Computed values

When an In atom (neighbours O at 2.02, 2.11, 2.12, 2.13 and 2.21 Å; nearest metal Ga at 3.01 Å; 2.69 Å from the defect) at interstitial H (charge 0; as H on metal; nearest metals In at 2.1 Å, In at 2.7 Å, In at 2.8 Å, Zn at 3.0 Å and In at 3.4 Å) in low-density a-InGaZnO₄ (ρ = 5.53 g/cm³) is calculated with HSE06 on r2SCAN geometries (remark: a learned potential made the glass; this method's Ga and In couplings were 30 to 70% too small in two measured radicals; the isotropic part lacks core polarization; this form is never the stable one in HSE06), the A_iso(¹¹⁵In) is -98.0 MHz, the ¹¹⁵In hyperfine interaction along the principal axis of weakest coupling is -95.0 MHz, the intermediate-magnitude principal value of the ¹¹⁵In hyperfine tensor is -95.0 MHz and the strongest principal hyperfine coupling to the indium-115 nucleus is -102 MHz.